Simulation summary

crystal; space group; system; method; workfunction [eV]
RbPb2Sn2(103) surface; I4/mmm; -; r2SCAN+rVV10; 3.7
Cs6HgO2(11-22) surface; P-31m; -; r2SCAN+rVV10; 1.8
Zr2Co2In(110) surface; P4/mbm; -; r²SCAN; 4.0
PaN; Fm-3m; (100) surface; r²SCAN; 2.4
Sc4Pd2In5(110) surface; Pbam; -; r²SCAN; 4.1
ThWB4(110) surface; Cmmm; -; r²SCAN; 3.9
MoCr3(221) surface; Cmcm; spin polarization neglected; DFT-LDA; 5.0
ScNiCu(010) surface; Cmcm; spin polarization neglected; r²SCAN; 2.7
Ti2Mo2C3; C2/m; (001) surface; GGA-PBEsol; 3.8
ScZr4N5(310) surface; I4/m; -; r²SCAN; 2.0
Ti2TaGe2; P4/mbm; (221) surface; r²SCAN; 4.2
Y6Pt2C(10-4) surface; P2_1/c; -; r²SCAN; 3.1
Mg4Ag3(001) surface; I4/mmm; -; r²SCAN; 3.2
Nb4Fe4Si7(301) surface; I4/mmm; -; r²SCAN; 4.5
MnRu3; P63/mmc; (0001) surface; r²SCAN; 4.8
Th3OsTe2(100) surface; Pnma; -; r²SCAN; 3.2
BaCuGe(11-22) surface; P-6m2; -; r²SCAN; 3.0
Fe5Ir3; Cmmm; (112) surface; r2SCAN+rVV10; 4.6
Fe5Ga2Si(111) surface; P4/mmm; -; r²SCAN; 4.3
Tm3GaN(310) surface; Pm-3m; -; r²SCAN; 3.4
Y5Al2O2; Imma; (011) surface; r²SCAN; 3.2
V5C2(1-22) surface; P-1; -; r²SCAN; 3.4
Fe6RhSi(112) surface; P4/mmm; -; r²SCAN; 4.7
BaAg2(11-22) surface; Imma; -; r²SCAN; 2.6